## Ge2ON2(110)/ZnO(11-20) interface
r²SCAN+rVV10 results
work of interfacial separation: 2.24 J/m2
shortest nearest-neighbour distance across the interface: 1.80 Å
interface dipole: 0.302 eV